compound, space group, case, theory, d_max from Ba to its first coordination shell [angstrom], out-of-plane strain normal to (100) [%]
Ba2UP2O10, C2/m, +0.75% biaxial strain in the (100) plane, HSE, 3.342, -0.540